- α-cristobalite SiO2(101) with 4.9 NH2 per nm², etch step (*O)3Si(NH2) + HF(g) + HF(g) → (*O)3SiF + HF(g) + NH3(g) (HF replacing NH2, with a second HF as the proton's relay), in-plane cell area of 1.63 nm²: r²SCAN+rVV10 (remark: the surface is metastable, as it has a lower form) ZPE correction to the activation energy from the adsorbed state 0.06 eV, vibrational zero-point correction to the saddle-point energy relative to the infinitely separated reactants 0.22 eV, ΔE_ZPE (coadsorption of both molecules, before reaction) 0.16 eV, zero-point correction ΔE_ZPE to the energy of reaction from isolated reactants to isolated products 0.04 eV